Calculated properties

Ti$_{11}$Zr$_{2}$Hf$_{2}$Cs$_{8}$GeO$_{35}$Te in P1 / DFT (r2SCAN) / Young's modulus (Y) 66 GPa
Hf2Zr4Ru5Pt2 in I4/mmm / DFT (r2SCAN) / Young's modulus (Y) 224 GPa
V$_{2}$OF$_{8}$ in Cc / r2SCAN+U+rVV10 / Young's modulus (Y) 40 GPa
Al$_{2}$Mn in I4/mmm / DFT (r2SCAN) / Young's modulus (Y) 147 GPa
TlSr2MoReTcO12 in C2/c / DFT (r2SCAN) / Young's modulus (Y) 58 GPa
Pd$_{4}$LaBaRa$_{2}$ in P2$_{1}$/m / DFT (r2SCAN) / Young's modulus (Y) 37 GPa
BeS in Cc / DFT (r2SCAN) / Young's modulus (Y) 138 GPa
Al$_{14}$Ga$_{8}$Mg$_{3}$Sr$_{8}$Li$_{7}$N$_{31}$ in P1 / DFT (r2SCAN) / Young's modulus (Y) 203 GPa
Zr$_{10}$Hf$_{2}$YC$_{8}$O$_{8}$ in C2/m / DFT (r2SCAN) / Young's modulus (Y) 237 GPa
Mg2HfTiN4 in C2/c / r2SCAN+rVV10 / Young's modulus (Y) 374 GPa
Be$_{4}$BPS$_{4}$ in R3m / DFT (r2SCAN) / Young's modulus (Y) 199 GPa
HgBe$_{4}$Ta$_{2}$Hf$_{10}$Si$_{8}$Te$_{4}$ in C2/m / r2SCAN+rVV10 / Young's modulus (Y) 104 GPa